Simulation summary

Crystal & Space group & Method & Width of the hyperbolic region [eV] & Average interband ε₂ between 800 and 2500 nm \\
\hline
Zr2V3Rh & R-3m & r²SCAN & 0.00 & 60 \\
La5Ni2Te & I4/mcm & r²SCAN & 0.00 & 43 \\
Ba2Pd3ZnGe4 & P-4m2 & r²SCAN & 0.00 & 32 \\
Y-Rh compound YRh & Cmcm & r²SCAN & 0.00 & 42 \\
Ag-In compound AgIn2 & Cmmm & r²SCAN & 0.00 & 47 \\
MgAg4Zn5 & P4/mmm & r²SCAN & 0.00 & 26 \\
Mg-In-Ga compound Mg4In4Ga & I4/mmm & r²SCAN & 0.00 & 73 \\
Y-Au-Al compound Y2Au2Al3 & C2/m & r²SCAN & 0.00 & 45 \\
Zr5Co2Ir & I4/mcm & r²SCAN & 0.00 & 52 \\
Sr-Pd-In-Sn compound Sr2PdIn2Sn4 & I4/mmm & r²SCAN & 0.00 & 37 \\
HfCuGaGe (hafnium copper gallium germanide) & P4/nmm & r²SCAN & 0.00 & 32 \\
Ba-Ir-In compound BaIrIn5 & P4/mmm & r²SCAN & 0.00 & 35 \\
Mg2VNi9 & P4/mmm & r²SCAN & 0.00 & 60 \\
Sr-La-Mg-Rh compound SrLa2MgRh & P4/mmm & r²SCAN & 0.00 & 31 \\
Sc-Ti-Au compound Sc4TiAu5 & P4/mmm & r²SCAN & 0.00 & 20 \\
PtGeSi & P2_1/c & r²SCAN & 0.00 & 37 \\